First-principles data

LAK with a full core hole on r2SCAN geometries predicts that an O atom (neighbours Ga at 1.81 Å (which has 4 O), Ga at 1.90 Å (4 O), In at 2.13 Å (6 O); 3.4 Å from the defect) at an O vacancy (charge 0; the missing O was bonded to 1 In and 2 Ga; nearest metals In at 1.5 Å, Ga at 1.9 Å, In at 3.2 Å, Ga at 3.2 Å and Ga at 3.4 Å) in a-In-Ga-O (cation ratio In:Ga = 2:1) (broadening width 1 eV, energies corrected to reproduce the experimental peak in ZnO) (remark: not checked against measurements; a learned potential made the glass; includes a lasting rearrangement of the glass) has an oxygen K-edge photoabsorption cross section at peak 1 of 2 of 1.08 Mb and an oxygen K-edge photoabsorption cross section at peak 2 of 2 of 0.94 Mb.